First-principles data

compound, symmetry, case, theory, remark, result
Bi2S2BrI, Pmm2, -, optB88-vdW, doubtful: it relaxed to a cell whose proportions differ from the given one's by over 8%, calculated band gap 1.05 eV
CrB-type WB, -, uniaxial [010] strain of +1.2%, DFT (r2SCAN), -, "DOS near EF (about ±0.2 eV) 0.382 states/eV per atom; mean Fermi velocity ⟨vF⟩ 6.924 10⁵ m/s; elastic strain energy 1.685 meV per atom; uniaxial stress (+ tensile, − compressive) 4.196 GPa"
Ra4SrO5, I4/m, -, SOGGA, -, "calculated direct gap Eg,dir 1.887 eV"
Cu4TiSc3, P4/mmm, -, hybrid DFT (HSE06), doubtful: it includes the strain energy of another functional's geometry, formation energy from the elements -0.20 eV/atom